{"formula": "4H-SiC", "case": "aluminum–oxygen complex (Al(Si)–O(C)), 4H polytype, charge -1, on the Si site with 4 C at 1.88 to 1.89 Å and the C site with 4 Si at 1.88 to 1.90 Å, atom: Al with 1 O at 1.91 Å and 3 C at 1.97 to 2.02 Å, part of the defect", "xc": "PBEsol ΔSCF on r2SCAN geometries", "remark": "such values missed their lab check, which had only other elements", "Al 2p XPS chemical shift vs. Al on the Si site (q = -1) [eV]": 0.70}
{"formula": "zinc-blende AlAs", "sg": "F-43m", "case": "vacancy of As next to interstitial H, charge +2, atom: Al with 3 As at 2.39 to 2.40 Å, 2.9 Å from the defect", "xc": "r2SCAN ΔSCF", "remark": "such values missed their lab check, which had only other elements; one k-point can split like atoms by about 0.3 eV", "Al 2p core-level shift relative to the perfect crystal [eV]": 1.21, "initial-state Al 2p binding-energy shift with respect to the pristine crystal [eV]": 1.24, "final-state contribution to the Al 2p core-level shift relative to the perfect crystal [eV]": -0.03}
{"formula": "AlN", "case": "carbon–sulfur complex (C(N)–S(N)), charge 0, atom: Al with 1 C at 1.87 Å, 2 N at 1.87 Å and 1 S at 2.23 Å, 1.9 Å from the defect", "xc": "r2SCAN ΔSCF", "remark": "such values missed their lab check, which had only other elements", "Al 2p core-level shift relative to the perfect crystal [eV]": -0.65, "initial-state Al 2p binding-energy shift with respect to the pristine crystal [eV]": -0.42, "final-state contribution to the Al 2p core-level shift relative to the perfect crystal [eV]": -0.23}
{"formula": "β-Ga₂O₃(-201) capped with amorphous Al₂O₃", "case": "Al atom (bonded to 5 O at 1.76 to 2.04 Å; 3.2 Å from the defect's centre; 3.8 Å into the amorphous Al2O3 from the interface) at an O vacancy (charge +2; 1.9 Å into the amorphous Al2O3 from the interface) in a stack", "xc": "r2SCAN ΔSCF on HSE06 geometries", "remark": "atoms' shifts narrowly missed their lab check; one small model of the interface; the glass has partly ordered; the frozen core made Al's shifts 12% off in test molecules", "Al 2p BE shift vs. the same atom without the defect [eV]": 1.45}
{"formula": "Al2O3 on Si(001)", "case": "Al atom (bonded to 5 O at 1.86 to 1.98 Å; 1.8 Å from the defect's centre; 4.8 Å into the amorphous Al2O3 from the interface) at an O vacancy (charge 0; 4.3 Å into the amorphous Al2O3 from the interface) in a stack", "xc": "r2SCAN ΔSCF on HSE06 geometries", "remark": "atoms' shifts narrowly missed their lab check; one small model of the interface; the frozen core made Al's shifts 12% off in test molecules", "ΔEB(Al 2p) referenced to the average line position inside the a-Al₂O₃ layer without the defect [eV]": -0.72}
{"formula": "a-Al₂O₃/a-InGaZnO₄ stack", "case": "Al atom (bonded to 4 O at 1.78 to 1.86 Å and 1 Cl at 2.49 Å; bonded to the added Cl; at the interface) at an O vacancy with added 2 Cl (charge +2; 1.2 Å into the amorphous InGaZnO4 from the interface) in a stack", "xc": "HSE06 ΔSCF", "remark": "atoms' shifts narrowly missed their lab check; one small model of the interface; includes a wider rearrangement of the stack; the frozen core made Al's shifts 12% off in test molecules", "ΔEB(Al 2p) referenced to the average line position inside the a-Al₂O₃ layer without the defect [eV]": 0.86}
{"formula": "alpha-Al2O3", "sg": "R-3c", "case": "C on Al's site next to Si on Al's site, charge 0, atom: Al with 6 O at 1.86 to 2.19 Å and 1 C at 2.10 Å, 2.1 Å from the defect", "xc": "HSE06 ΔSCF on r2SCAN geometries", "remark": "such values missed their lab check, which had only other elements", "Al 2p core-level shift relative to the perfect crystal [eV]": -0.12}
{"formula": "amorphous Al2O3 on amorphous SiO2", "case": "Al atom (bonded to 4 O at 1.75 to 1.94 Å and 1 Al at 2.67 Å; 2.7 Å from the defect's centre; 5.3 Å into the amorphous Al2O3 from the interface) at an O vacancy (charge -2; 5.2 Å into the amorphous Al2O3 from the interface) in a stack", "xc": "PBEsol ΔSCF on HSE06 geometries", "remark": "atoms' shifts narrowly missed their lab check; one small model of the interface; the frozen core made Al's shifts 12% off in test molecules", "Al 2p BE shift vs. the same atom without the defect [eV]": -2.00, "initial-state contribution to the Al 2p core-level shift relative to the same atom without the defect [eV]": -1.29, "final-state relaxation contribution to the Al 2p BE shift vs. the same atom with no defect [eV]": -0.71}
{"formula": "hexagonal La2O3", "sg": "P-3m1", "case": "Al on La's site next to interstitial O, charge -2, atom: Al with 4 O at 1.77 to 1.82 Å, part of the defect", "xc": "PBEsol ΔSCF on r2SCAN geometries", "remark": "such values missed their lab check, which had only other elements", "Al 2p XPS chemical shift vs. Al on the La site (q = 0) [eV]": -0.24}
{"formula": "a-ZrO₂/a-Al₂O₃ stack", "case": "Al atom (bonded to 4 O at 1.84 to 1.87 Å; 1.7 Å from the defect's centre; 2.7 Å into the amorphous Al2O3 from the interface) at an O vacancy (charge 0; 1.1 Å into the amorphous Al2O3 from the interface) in a stack", "xc": "HSE06 ΔSCF", "remark": "atoms' shifts narrowly missed their lab check; one small model of the interface; the frozen core made Al's shifts 12% off in test molecules", "ΔEB(Al 2p) referenced to the average line position inside the a-Al₂O₃ layer without the defect [eV]": -0.95}
{"formula": "epitaxial Al₀.₂₅Ga₀.₇₅N on GaN(0001) with no misfit strain relaxation", "case": "Al atom (bonded to 3 N at 1.85 to 1.86 Å; 2.0 Å from the defect's centre; 6.1 Å into the Al0.25Ga0.75N from the interface at the N face (000-1) of GaN) at an N vacancy (charge +1; 6.1 Å into the Al0.25Ga0.75N from the interface at the Ga face (0001) of GaN) in a stack", "xc": "r2SCAN ΔSCF on HSE06 geometries", "remark": "atoms' shifts narrowly missed their lab check; one small model of the interface; the alloy is an ordered stand-in; the frozen core made Al's shifts 12% off in test molecules", "Al 2p BE shift vs. the same atom without the defect [eV]": 0.74}
{"formula": "Al₂O₃ on In₀.₅Ga₀.₅As(001) (As-term.)", "case": "Al atom (bonded to 5 O at 1.78 to 1.98 Å; bonded to the added O; 1.6 Å into the amorphous Al2O3 from the interface) at an As dangling bond (backed by one Al, one Ga and one In) with added OH (charge 0; 0.6 Å into the In0.5Ga0.5As from the interface) in a stack", "xc": "PBEsol ΔSCF on HSE06 geometries", "remark": "atoms' shifts narrowly missed their lab check; one small model of the interface; the alloy is an ordered stand-in; the frozen core made Al's shifts 12% off in test molecules", "Al 2p BE shift vs. the same atom without the defect [eV]": 0.32, "initial-state contribution to the Al 2p core-level shift relative to the same atom without the defect [eV]": -0.12, "final-state relaxation contribution to the Al 2p BE shift vs. the same atom with no defect [eV]": 0.44}
{"formula": "Al₂O₃ on (0001) 4H-SiC", "case": "Al atom (bonded to 4 O at 1.71 to 1.78 Å; 3.0 Å from the defect's centre; 5.8 Å into the amorphous Al2O3 from the interface at the Si face (0001) of 4H-SiC) at an O vacancy (charge +2; 2.9 Å into the amorphous Al2O3 from the interface at the Si face (0001) of 4H-SiC) in a stack", "xc": "r2SCAN ΔSCF on HSE06 geometries", "remark": "atoms' shifts narrowly missed their lab check; one small model of the interface; includes a wider rearrangement of the stack; atoms move off their sites; the frozen core made Al's shifts 12% off in test molecules", "Al 2p BE shift vs. the same atom without the defect [eV]": 0.25}
{"formula": "h-BN", "sg": "P63/mmc", "case": "Al on B's site next to N on B's site, at the measured lattice, charge 0, atom: Al with 4 N at 1.75 to 2.08 Å, part of the defect", "xc": "r2SCAN ΔSCF", "remark": "such values missed their lab check, which had only other elements", "Al 2p XPS chemical shift vs. Al on the B site (q = 0) [eV]": 0.17, "initial-state term of ΔEB(Al 2p) (reference: Al on the B site, defect charge 0) [eV]": 0.21, "final-state relaxation contribution to the Al 2p BE shift (reference: Al on the B sublattice at charge 0) [eV]": -0.04}
{"formula": "monoclinic HfO2", "sg": "P21/c", "case": "Al on Hf's site next to Sr on Hf's site, charge -3, atom: Al with 6 O at 1.80 to 2.22 Å, part of the defect", "xc": "r2SCAN ΔSCF", "remark": "such values missed their lab check, which had only other elements", "Al 2p XPS chemical shift vs. Al on the Hf site (q = -1) [eV]": -0.74, "initial-state term of ΔEB(Al 2p) (reference: Al on the Hf site, defect charge -1) [eV]": -0.77, "final-state relaxation contribution to the Al 2p BE shift (reference: Al on the Hf sublattice at charge -1) [eV]": 0.03}
{"formula": "amorphous-Al₂O₃/bixbyite-In₂O₃(001) stack", "case": "Al atom (bonded to 4 O at 1.73 to 1.85 Å; 1.9 Å from the defect's centre; 0.9 Å into the amorphous Al2O3 from the interface) at an O vacancy (charge +2; 0.1 Å into the amorphous Al2O3 from the interface) in a stack", "xc": "PBEsol ΔSCF on HSE06 geometries", "remark": "atoms' shifts narrowly missed their lab check; one small model of the interface; includes a wider rearrangement of the stack; the frozen core made Al's shifts 12% off in test molecules", "Al 2p BE shift vs. the same atom without the defect [eV]": 0.75, "initial-state contribution to the Al 2p core-level shift relative to the same atom without the defect [eV]": 0.79, "final-state relaxation contribution to the Al 2p BE shift vs. the same atom with no defect [eV]": -0.04}
{"formula": "a-HfO₂ between two Ti₃AlC(001) contacts", "case": "Al atom (bonded to 1 O at 1.93 Å and 7 Ti at 2.74 to 3.10 Å; 3.1 Å from the defect's centre; in the electrode's outer plane) at a Ti vacancy (in the electrode's outer plane) in a stack", "xc": "LAK ΔSCF on r2SCAN geometries", "remark": "atoms' shifts narrowly missed their lab check; one small model of the interface; the stack's own moments are left out; the frozen core made Al's shifts 12% off in test molecules", "Al 2p CLS vs. the average BE in the defect-free electrode interior [eV]": 0.25}
{"formula": "amorphous Al2O3 on amorphous InGa3Zn2O8", "case": "Al atom (bonded to 1 H at 1.64 Å and 3 O at 1.72 to 1.78 Å; bonded to the added H; 1.8 Å into the amorphous Al2O3 from the interface) at an O vacancy with added 2 H (charge +2; 0.1 Å into the amorphous Al2O3 from the interface) in a stack", "xc": "PBEsol ΔSCF on HSE06 geometries", "remark": "atoms' shifts narrowly missed their lab check; one small model of the interface; includes a wider rearrangement of the stack; the frozen core made Al's shifts 12% off in test molecules", "Al 2p BE shift vs. the same atom without the defect [eV]": 0.67, "initial-state contribution to the Al 2p core-level shift relative to the same atom without the defect [eV]": 0.92, "final-state relaxation contribution to the Al 2p BE shift vs. the same atom with no defect [eV]": -0.25}
{"formula": "a-Al₂O₃/a-InGaZn₄O₇ stack", "case": "Al atom (bonded to 4 O at 1.82 to 2.09 Å and 1 Zn at 2.77 Å; 1.9 Å from the defect's centre; 0.1 Å into the amorphous InGaZn4O7 from the interface) at an O vacancy (charge 0; 0.1 Å into the amorphous Al2O3 from the interface) in a stack", "xc": "HSE06 ΔSCF", "remark": "atoms' shifts narrowly missed their lab check; one small model of the interface; includes a wider rearrangement of the stack; the frozen core made Al's shifts 12% off in test molecules", "Al 2p BE shift vs. the same atom without the defect [eV]": -0.50}
{"formula": "amorphous Al2O3 on amorphous In3GaZn2O8", "case": "Al atom (bonded to 3 O at 1.72 to 1.80 Å and 1 Al at 2.75 Å; 1.6 Å from the defect's centre; 0.4 Å into the amorphous Al2O3 from the interface) at an O vacancy (charge 0; 1.2 Å into the amorphous Al2O3 from the interface) in a stack", "xc": "PBEsol ΔSCF on HSE06 geometries", "remark": "atoms' shifts narrowly missed their lab check; one small model of the interface; the frozen core made Al's shifts 12% off in test molecules", "ΔEB(Al 2p) referenced to the average line position inside the a-Al₂O₃ layer without the defect [eV]": -1.00, "Al 2p ΔBE (initial-state part, ref. mean BE inside a-Al₂O₃ without the defect) [eV]": -0.41, "core-hole relaxation contribution to the Al 2p chemical shift vs. the defect-free a-Al₂O₃ interior average [eV]": -0.59}
{"formula": "Mo(110)/a-Al₂O₃/Mo(110) stack with 6.2 extra O atoms per nm²", "case": "Al atom (bonded to 4 O at 1.78 to 1.90 Å and 1 Mo at 3.14 Å; 2.2 Å from the defect's centre; 2.4 Å into the amorphous Al2O3 from the electrode's outer plane) at an O vacancy (1.2 Å outside the electrode's outer plane) in a stack", "xc": "r2SCAN ΔSCF", "remark": "atoms' shifts narrowly missed their lab check; one small model of the interface; the stack has a lower, rebuilt form; the frozen core made Al's shifts 12% off in test molecules", "Al 2p BE shift vs. the same atom without the defect [eV]": -0.33}
{"formula": "HfZrO4", "sg": "Pc", "case": "Al on Zr's site next to Y on Zr's site, polar orthorhombic phase, Hf and Zr in alternate (001) planes, charge 0, atom: Al with 6 O at 1.84 to 2.17 Å, part of the defect", "xc": "PBEsol ΔSCF on r2SCAN geometries", "remark": "such values missed their lab check, which had only other elements", "Al 2p XPS chemical shift vs. Al on the Hf site (q = -1) [eV]": 0.26}
{"formula": "monoclinic Ga₂O₃", "case": "aluminum–hafnium complex (Al(Ga)–Hf(Ga)), charge +1, on the Ga site with 6 O at 1.94 to 2.07 Å, atom: Al with 6 O at 1.86 to 2.04 Å, part of the defect", "xc": "r2SCAN ΔSCF", "remark": "such values missed their lab check, which had only other elements", "Al 2p XPS chemical shift vs. Al on the Ga site (q = 0) [eV]": 0.48, "initial-state term of ΔEB(Al 2p) (reference: Al on the Ga site, defect charge 0) [eV]": 0.48, "final-state relaxation contribution to the Al 2p BE shift (reference: Al on the Ga sublattice at charge 0) [eV]": 0.00}
{"formula": "a-HfO₂/a-Al₂O₃ stack", "case": "Al atom (bonded to 5 O at 1.80 to 2.00 Å; 2.6 Å from the defect's centre; 3.3 Å into the amorphous Al2O3 from the interface) at an O vacancy (charge +2; 3.1 Å into the amorphous Al2O3 from the interface) in a stack", "xc": "PBEsol ΔSCF on HSE06 geometries", "remark": "atoms' shifts narrowly missed their lab check; one small model of the interface; atoms move off their sites; the defect has rebonded away from its first site; the frozen core made Al's shifts 12% off in test molecules", "ΔEB(Al 2p) referenced to the average line position inside the a-Al₂O₃ layer without the defect [eV]": 1.08, "Al 2p ΔBE (initial-state part, ref. mean BE inside a-Al₂O₃ without the defect) [eV]": 1.15, "core-hole relaxation contribution to the Al 2p chemical shift vs. the defect-free a-Al₂O₃ interior average [eV]": -0.07}